{"formula": "Au", "sg": "No. 225", "case": "interstitial Cl atom, additional low-lying site, Cl in 6-fold Au coordination, offset by 2.06 Å from the nearest unrelaxed Au position", "xc": "DFT-r2SCAN", "remark": "not checked against measurements; the small cell strains the interstitial, raising its energy", "ΔE without ZPE vs. the lowest-energy r2SCAN site (Cl next to 4 Au) [eV]": 0.23}
{"formula": "WSi2", "sg": "I4/mmm", "case": "interstitial F, another low site, F next to 1 Si and 2 W, 1.04 Å from the nearest ideal Si site", "xc": "r2SCAN+rVV10 on rescaled r2SCAN geometries", "remark": "not checked against measurements", "E − E_ref (no ZPE, ref. = most stable site in r2SCAN, with F adjacent to 1 Si + 1 W) [eV]": 0.09}